Calculations on an isolated Cu atom dissolved in a-SiOₓ of composition x = 1.75 (charge +1, mean over cells) with HSE06 on r2SCAN geometries (remark: not checked against measurements; the glass is a bond-switching model) yield an Em for migration 10 Å away from the lowest-energy site of 0.77 eV.
With r2SCAN+rVV10, we obtain for the layered hexagonal polymorph of Zn0.67Mg0.33O (kept unbuckled) with sodium on 4.17% of the metal sites and 2.08% of the oxygen sites vacant for charge balance (stress-free, one quasi-random Zn30Mg16Na2O47 cell) an effective coordination number of Zn of 4.6, an average bond distance of Zn to its bonded neighbors of 2.034 Å, an effective coordination number of Mg of 4.7, an average bond distance of Mg to its bonded neighbors of 2.027 Å, an effective coordination number of Na of 4.3 and an average bond distance of Na to its bonded neighbors of 2.203 Å.